Computed values

- Al2In3Sc2N7 (space group R3m, no. 160), +0.5% uniaxial strain along [0001]: r2SCAN hole conductivity effective mass (directional harmonic mean) 0.607 m_0, energy difference ΔE with respect to the unstrained lattice 0.301 meV per atom, uniaxial stress (+ tensile, − compressive) 2.055 GPa